Computed values

r2SCAN+SOC predicts that LaSc2Cu in P4mm (on the lattice of LaY2Cu) has an electronic density of states near the Fermi level (within about 0.2 eV) of 1.708 states/eV per atom and a mean carrier speed at the Fermi energy of 1.683 10⁵ m/s.
rev-vdW-DF2 gives MoSeTe in P3̄m1, #164 an electronic density of states near the Fermi level (within about 0.2 eV) of 0.468 states/eV per atom.